Pb₃Cd₅S₈ (lead cadmium sulfide) (P3m1, No. 156) | vdW-DF-cx | theoretical direct band gap 1.325 eV
V-Pd-Au compound VPd₆Au₂ (C2/m, No. 12) | DFT-HSE06 (remark: doubtful) | cell volume per atom 16 Å³ per atom
Ni-Co compound Ni₃Co (P6₃/mmc, No. 194) | HISS | theoretical band gap 0.0 eV
Fe-Co-Pt compound FeCoPt₅ (R3m, No. 160), +1.5% axial strain along [0001] at fixed cross-section | optPBE-vdW | electronic DOS in a window of about ±0.2 eV centered on the Fermi energy 1.008 states/eV per atom | spin polarisation near the Fermi level -22.87 % | maximum local spin moment 2.914 Bohr magnetons